Calculated properties

We ran DFT-HSE06 on the (001) surface of Ca2SiS4 (Fddd) (11.2 Å film) and found that its ionization potential is 6.74 eV.

When a vanadium-for-Zr substitution in monoclinic ZrO₂ (1 in 8) is calculated with optB88-vdW, the calculated energy gap between occupied and unoccupied states is 0.502 eV.